DFT results

[rev-vdW-DF2] surface reaction CH3NH2* → CH3NH* + H* over θ-CuAl2(101) (Al/Cu termination) (remark: this method missed its lab check): forward activation barrier from the adsorbed reactant = 0.98 eV, apparent activation energy relative to the gas-phase reactant = -0.08 eV
[r2SCAN] Zn2SnO4 (P4122) with Mo on 12.5% of the Zn sites (3.1×10²¹ cm⁻³), periodic array of neutral dopants, site beside 6 O, at the undoped r2SCAN lattice, no spin-orbit coupling (remark: not checked against measurements; the valence band edge is ill-defined): shift of the lowest minority-spin VBM-derived level upon doping = -0.108 eV, minority-spin spectral weight carried by the lowest level arising from the splitting of the valence band maximum (VBM) = 48 %, shift of the second-lowest minority-spin VBM-derived level upon doping = 0.029 eV, spectral weight of the 2nd-lowest sublevel of the split VB edge for minority spin = 26 %
[HSE06-D3(BJ)//r²SCAN+rVV10] fluorinated rutile SnO2(110) slab with 9.3 surface F per nm², reaction Sn* + 4 F* + pyridine(g) → Sn vacancy + SnF4(py)(g) (py = pyridine) at a top Sn atom (originally bonded to 5 O and 1 F), cell area 1.29 nm² (remark: not checked against measurements; sensitive to the slab's thickness): overall reaction energy, normalised to the number of atoms removed = 4.41 eV
[LAK on r²SCAN geometries] Ga-Zn-O in the amorphous phase (Ga:Zn at. ratio 1:5), Zn atom (bonded to 4 O; 3.75 Å from the defect) at an O vacancy (charge 0; the missing O was bonded to 2 Ga and 1 Zn; nearest metals Ga at 1.3 Å, Ga at 1.5 Å, Zn at 2.6 Å, Zn at 3.1 Å and Zn at 3.1 Å) (remark: such values missed their lab check; a learned potential made the glass): ⁶⁷Zn NMR quadrupolar coupling parameter C_Q = -34.2 MHz
[HSE06 on r²SCAN geometries] a-In–Ga–Zn–O with cation ratio In:Ga:Zn = 2:1:3, O atom (bonded to 2 In, 1 Ga and 1 Zn; to 2 In and 1 Ga without the defect; 2.52 Å from the defect) at an O vacancy holding one H (charge -1; as H on metal; the missing O was bonded to 2 In and 2 Zn; nearest metals Zn at 1.7 Å, In at 1.8 Å, Zn at 2.0 Å, In at 2.4 Å and In at 3.5 Å) (remark: such values missed their lab check; a learned potential made the glass; it may ionize in a larger cell; metals trap two of the electrons, and in HSE06 such forms are almost never as stable as charge +1): ¹⁷O quadrupole coupling constant (C_Q) = -4.34 MHz
[r²SCAN+rVV10] (Si, Ce)-codoped t-ZrO2 (P42/nmc) with dopants on 3.12% and 3.12% of cation sites, respectively, zero external stress, random alloy modelled by one Zr30SiCeO64 SQS: effective coordination number (ECN) of O = 3.2, mean bond length around O = 2.125 Å
[r²SCAN+rVV10] uncovered (111) face of iridium, gain peak (mostly the symmetric C-H stretch of CH2 bonded to C and Ir) in the infrared difference spectrum (after less before, reacting groups only, field normal to the surface, 20 cm-1 line width) of the step Pt(MeCp)Me3 → C9H15Pt* + H* (Pt(MeCp)Me3 dissociates at a C-H bond of the ring's methyl), simulation cell of 1.0 nm² (remark: not checked against measurements; the product may have lower forms): increase in IIR per cell, reported as one line of the same peak amplitude = 1.3 km/mol
[LAK on r²SCAN geometries] a-In–Ga–Zn–O with cation ratio In:Ga:Zn = 2:3:1, O atom (bonded to 1 In, 1 Ga and 1 Zn; 3.23 Å from the defect) at an O vacancy holding one H (charge -1; as H on metal; the missing O was bonded to 1 In, 2 Ga and 1 Zn; nearest metals Ga at 1.6 Å, Ga at 1.8 Å, Zn at 2.5 Å, In at 2.8 Å and Ga at 3.3 Å) (remark: such values missed their lab check; a learned potential made the glass; metals trap two of the electrons, and in HSE06 such forms are almost never as stable as charge +1): ¹⁷O quadrupole coupling constant (C_Q) = 4.91 MHz
[PW6B95-D3(BJ)//ωB97X-D3(BJ)] intermediate of the gas-phase ligand exchange Co(Me-amd)2 + Al(CH3)3 → Co(Me-amd)(CH3) + Al(Me-amd)(CH3)2, quartet, with both the old and the new bonds; Me-amd: N,N'-dimethylacetamidinate (remark: not checked against measurements): relative enthalpy ΔH at 298 K (isolated reactants taken as zero) = -145.0 kJ/mol
[HSE06] O vacancy in the vicinity of the a-Al2O3/a-ZrO2 interface, a-Al2O3 side, 0.0 Å from interface 1, local coordination 2 Al + 1 Zr (remark: one site in one model): spin-only total magnetic moment of the supercell, charge state 0 = 0.00 μ_B, d_min(Al–Al) across the vacancy, q = 0 = 2.75 Å
[HSE06 ΔSCF on r²SCAN+rVV10 geometries] Ge(100)(2×1) with 0.5 ML OH and 0.5 ML H paired on each dimer, with OH confined to one side of the row, surface Ge atom (bonded to 3 Ge, and to Cl of the adsorbate; 1.7 Å below the adsorbate-free surface's top heavy atom) beside reacted ZrCl4 (split into Cl3HOZr (with OH from the slab, on O) and Cl (on Ge)), coverage = 0.78/nm2 (remark: its lab check passed, but had no case like this; a 3p hole stands in for the 3d one; other products may be lower): Ge 3d5/2 BE (vs. E_vac of the adsorbate-free surface, one-point calibration to experiment) = 34.60 eV, Ge 3d5/2 chemical shift referenced to the substrate's own Ge 3d5/2 line = 0.65 eV
[LAK on r²SCAN geometries] amorphous In-Ga oxide (In:Ga = 1:2), Ga atom (bonded to 4 O; 3.31 Å from the defect) at an O vacancy holding one H (charge -1; as H on metal; the missing O was bonded to 1 In and 2 Ga; nearest metals Ga at 1.5 Å, In at 1.6 Å, Ga at 2.3 Å, Ga at 3.3 Å and In at 3.4 Å) (remark: such values missed their lab check; a learned potential made the glass; metals trap two of the electrons, and in HSE06 such forms are almost never as stable as charge +1): ⁷¹Ga QCC (C_Q) = 14.9 MHz
[PBEsol] amorphous InGaZnO4 with 6.9 OH per nm², band of the symmetric C-H stretch of CH3 bonded to Ga (one mode per cell) at the reacting site after the step O-GaMe2* + H2O → O-GaMe(OH)* + CH4 (earlier: GaMe3 binds at O-H and loses Me as CH4), 1.2 nm² cell (remark: one small patch, and a learned potential made the glass; the product may have lower forms): avg. bond length (stretching bonds) = 1.101 Å
[r²SCAN+rVV10] θ_O = 0.5 ML on W(110), threefold hollow sites, (2×1), band of the torsion of CH3 bonded to N (mixed with the W-N stretch of N bonded to two C and two W; one mode per cell) at the reacting site after the step SiMe3(NMe2) → SiMe3* + NMe2*, simulation cell of 1.1 nm² (remark: the product may have lower forms; less sure, as it couples to atoms that were held): proportion of the band due to the named motion = 58 %
[harmonic transition-state theory on rev-vdW-DF2] dissociation of adsorbed (CH3)2NNH2 into adsorbed CH3N(CH2)NH2 and H on Cl-precovered Rh(111) (6.0 Cl atoms per nm²), A = 1.01 nm² (remark: this method missed its lab check on clean surfaces' barriers; any barrier to entering the layer is left out; may be too fast, as any rise to the separated fragments isn't counted): common logarithm of the reaction probability per surface collision from the gas phase at 300 °C, layer blocking not included = 0.0
[RPBE on r²SCAN+rVV10 geometries] short-circuited TiN(111)/Al0.67Sc0.33N(0001)/TiN(111) capacitor with a wurtzite film and Ti-terminated electrodes, 8 cation planes thick, ordered alloy with zigzag chains of the rarer cation, rock-salt TiN strained to fit the film, single domain, with Al in place of the metal of the electrode's first plane at its top interface, polarized toward the top interface (remark: not checked against measurements; the electrode is strained by up to 5.6%): internal electric field along the film normal (positive along the polarization) = 5.1 MV/cm